Calculated properties

With HSE06 ΔSCF on r2SCAN+rVV10 geometries, we obtain for a C atom (in C9H24HfN3; bonded to 3 H and N; one of 3 alike) of the adsorbed product of the step N-H* + Hf(NEtMe)4 → N-Hf(NEtMe)3* + HNEtMe on α-cristobalite SiO2(101) with 4.9 NH2 per nm² (coverage 0.61 per nm²) (remark: its lab check passed, but had no case like this; one of several forms of this termination; the surface is metastable, as it has a lower form; the product may have lower forms) a core-level C 1s binding energy (from the vacuum level of the adsorbate-free surface, calibrated to one measured line) of 289.76 eV.